HISS gives unsaturated Si bond on an Si atom bonded to one Ge, one O and one Si near the interface of HfO$_{2}$/SiO$_{2}$ on Si$_{0.5}$Ge$_{0.5}$(001) with the in-plane lattice constant of Si (0.7 Å into the Si0.5Ge0.5 from interface 1, the upper (001) face of Si0.5Ge0.5 against SiO2, total charge 0, reaction: Si• + NH3 → Si-NH2 + H) (remark: one path at one site in one model; the released atom ends up bonded, not free; more than one step, with one saddle converged; not checked against measurements) a reverse barrier of 1.62 eV.
rev-vdW-DF2//r2SCAN+rVV10 gives the reaction BH3(g) → BH2* + H* (dissociative adsorption) at the two atoms of one dimer (bare Si and bare Si) on otherwise Br-terminated Si(001)-(2×1) (2.36 nm² cell) (remark: r2SCAN+rVV10 missed its lab check on barriers; a higher saddle may lie on the way; the saddle covers only a later part of the step; the saddle covers only part of the step) a reverse barrier of 0.07 eV.
RPBE//r2SCAN+rVV10 gives the reaction AlCl3 → AlCl2* + Cl* (dissociative adsorption) on bare Co(0001) (0.84 nm² cell) (remark: r2SCAN+rVV10 missed its lab check on barriers; a barrierless path may exist; a higher saddle may lie on the way; other bonds change too; the saddle covers only a later part of the step; the saddle covers only part of the step; the saddle may be that of another motion) a reverse barrier of 0.25 eV.
r²SCAN predicts that a threefold-coordinated As with a dangling bond, bonded to one As, one Ga and one In, near the interface of Al$_{2}$O$_{3}$ on the As-terminated In$_{0.5}$Ga$_{0.5}$As(001) surface (1.4 Å into the In0.5Ga0.5As from interface 2, the lower As-terminated (001) face of In0.5Ga0.5As against Al2O3, total charge 0, reaction: among the atoms of As-Cl + H2O, a step that breaks As-Cl, Al-O, Al-O and O-H and forms As-O, O-H, O-Al, Al-Cl and Al-O) (remark: one path at one site in one model; a more direct path may be much lower; an end point may not be fully relaxed; the climb out of an intermediate well exceeds this barrier; more than one step, with one saddle converged; not checked against measurements) has a reverse barrier of 0.44 eV.
HISS predicts that an O vacancy near the interface of a-Al$_{2}$O$_{3}$ on ML WSe$_{2}$ (3.2 Å into the amorphous Al2O3 from interface 1, total charge +1, reaction: H in the O vacancy → the vacancy + H on a nearby anion) (remark: one path at one site in one model; an end point may not be fully relaxed; may include a change elsewhere in the stack; a higher saddle may be missing; the path dips below its end; not checked against measurements) has a reverse barrier of 0.69 eV.
rev-vdW-DF2//r2SCAN+rVV10 gives the reaction AsH2* + H* → AsH* + H2(g) (elimination from an adsorbed fragment; the group's H leaves with the other site's H) at the two atoms of one dimer (Ge-AsH2 and Ge-H) on otherwise H-covered Ge(001)-2×1 (2.56 nm² cell) (remark: not checked against measurements; its electronic state is in doubt; the path's product lies well above the lowest) a ΔE‡_rev (adsorbed products) of -0.06 eV.
RPBE//r2SCAN+rVV10 gives the etch step (*Ge)(*Si)(*SiF)GeF + F(g) → (*Ge)(*Si)GeF2 + *SiF• (F• breaking the Ge-Si dimer bond, from the Ge side) on Si0.5Ge0.5(100)-(2×1), with one F on each dimer atom (at a site where one Ge atom starts bonded to F at 1.74, Si at 2.40, Si at 2.47, Ge at 2.44 Å, 1.22 nm² cell) (remark: r2SCAN+rVV10 missed its lab check on barriers; a barrierless path may exist; a lower path may exist; any barrier to the etchant's arrival is left out; its electronic state is in doubt; one random arrangement of the alloy; semilocal DFT tends to lower or remove radicals' barriers; the saddle covers only a later part of the step; the saddle covers only part of the step) a reverse barrier of 0.30 eV.
r2SCAN+rVV10 predicts that a Si₂Ge≡Ge• centre near the SiO$_{2}$/relaxed Si$_{0.5}$Ge$_{0.5}$(001) interface (0.9 Å into the Si0.5Ge0.5 from interface 1, total charge 0, reaction: Ge• + NH3 → Ge-NH2 + H) (remark: one path at one site in one model; the bonds that change differ from those named; the released atom ends up bonded, not free; not checked against measurements) has a reverse barrier of 0.09 eV.
RPBE//r2SCAN+rVV10 gives the etch step (*N)(*O)2Si(NH2) + HF(g) + HF(g) → (*N)(*O)2SiF + HF(g) + NH3(g) (HF replacing NH2, with a second HF as the proton's relay) on amorphous Si$_{2}$N$_{2}$O surface with 1.7 NH$_{2}$/nm², 3.4 OH/nm² and 3.4 NH/nm² (at the Si that starts bonded to O at 1.63, O at 1.64, N at 1.71 and N at 1.72 Å, whose 1.71 Å bond breaks, 1.18 nm² cell) (remark: r2SCAN+rVV10 missed its lab check on barriers; a higher saddle may lie on the way; its edge-sharing tetrahedra may be unusually reactive; one patch of a glass that a learned potential made; one site of one small amorphous model; the saddle covers only a later part of the step; the saddle covers only part of the step; the surface is metastable, as it has a lower form) a ΔE‡_rev (adsorbed products → TS) of 0.94 eV.
r²SCAN gives an O dangling bond (backed by one Si) near the interface of SiO2 on the polar faces of 4H-SiC (3.3 Å into the amorphous SiO2 from interface 1, the Si face, (0001), of 4H-SiC against SiO2, total charge +1, reaction: among the atoms of O-H + H on an anion, a step that breaks Si-C, O-H and O-H and forms C-H and O-H) (remark: one path at one site in one model; a more direct path may be much lower; an end point may not be fully relaxed; more than one step, with one saddle converged; the path dips below its end; the same calculation in HSE06 missed its lab check) a reverse barrier of 2.37 eV.
r2SCAN+rVV10 gives the etch step (*O)2SiF2 + HF(g) + NH3(g) → (*O)SiF3 + *OH + NH3(g) (HF breaking the Si-O back bond, with NH3 as the proton's relay; once the site has reacted with 2 HF) on α-quartz SiO$_{2}$(0001), fully dehydroxylated, Si–O–Si bridged (1.44 nm² cell) (remark: this method missed its lab check on barriers; a barrierless path may exist; a higher saddle may lie on the way; the saddle covers only a later part of the step; the saddle covers only part of the step) a ΔE‡_rev (adsorbed products → TS) of 0.07 eV.
rev-vdW-DF2//r2SCAN+rVV10 predicts that the reaction SiH4(g) → SiH3* + H* (dissociative adsorption) at two atoms of one trimer (bare As and bare As) on clean GaAs(111)B-(2×2) surface (1.66 nm² cell) (remark: r2SCAN+rVV10 missed its lab check on barriers; a lower path may exist; other bonds change too) has a reverse barrier of 0.45 eV.
HSE06-D3(BJ)//r2SCAN+rVV10 gives the reaction O-H* + SiH2(NEt2)2 → O-SiH2(NEt2)* + HNEt2 (first ligand exchange) on hydroxylated monoclinic HfO2(-111), with 2.3 terminal OH and 2.3 bridging OH per nm² (1.31 nm² cell) (remark: r2SCAN+rVV10 missed its lab check on barriers; a barrierless path may exist; a higher saddle may lie on the way; a lower path may exist; the by-product is still bonded; the reference surface relaxed to a lower form) a ΔE‡_rev (adsorbed products) of 0.38 eV.
rev-vdW-DF2//r2SCAN+rVV10 predicts that the etch step (*N)2(*NH)Si(NH2) + HF(g) + NH3(g) → (*N)(*NH)SiF(NH2) + *NH + NH3(g) (HF breaking the Si-N back bond (to *N), with NH3 as the proton's relay) on β-Si$_{3}$N$_{4}$(0001) terminated with 6.0 NH$_{2}$/nm² and 6.0 NH/nm² (1.50 nm² cell) (remark: r2SCAN+rVV10 missed its lab check on barriers) has a reverse barrier height referenced to an intermediate of 0.23 eV.
RPBE//r2SCAN+rVV10 predicts that the reaction Ga(C2H5)3(g) → Ga(C2H5)2* + C2H5* (dissociative adsorption) at the two atoms of one dimer (bare As and bare As) on clean AlAs(001)-c(4×4)β (the dimer is the middle one of its block, 1.28 nm² cell) (remark: r2SCAN+rVV10 missed its lab check on barriers; other bonds change too) has a reverse barrier of 0.48 eV.
HISS predicts that a near-interfacial In DB backed by one O and two As in the Al$_{2}$O$_{3}$/InAs(001) heterostructure (In-terminated substrate) (0.7 Å into the InAs from interface 2, the lower cation-terminated (001) face of InAs against Al2O3, total charge 0, reaction: In• + H2O → In-OH + H) (remark: one path at one site in one model; the released atom ends up bonded, not free; an end point may not be fully relaxed; the products have a lower arrangement; not checked against measurements) has a reverse barrier of 0.08 eV.